Calculated properties

Calculations on the (100) surface of V₅Ru₂ in C2/m, #12 (t_film = 4.6 Å) with r2SCAN+SOC (remark: doubtful: it includes the strain energy of another functional's geometry) yield a specific surface energy of 3.38 J m⁻². Calculations on the (001) surface of Mn2CuAs2O8 in P-1 (18.5 Å film) with optB88-vdW (remark: doubtful: it includes the strain energy of another functional's geometry) yield a specific surface energy of 0.62 J m⁻². Calculations on the (0001) surface of CdSb₂ in P3̄m1, #164 (t_film = 16.4 Å) with HSE06 hybrid DFT (remark: doubtful: it includes the strain energy of another functional's geometry) yield a specific surface energy of 0.87 J m⁻². With GGA-PBEsol, we obtain for the (010) surface of BeZnS₂ in Pmc2₁, #26 (t_film = 12.5 Å) a specific surface energy of 0.58 J m⁻².